Calculated properties

cubic BAs, interstitial Ti; DD-RSH-CAM; d_min(Ti–B), q = +2 2.13 angstrom; d_min(Ti–B), q = 0 2.05 angstrom; d_min(Ti–B), q = -1 2.06 angstrom
B4C (Cm), interstitial Ti; r2SCAN (remark: this charge state isn't settled); d_min(Ti–B), q = 0 1.94 angstrom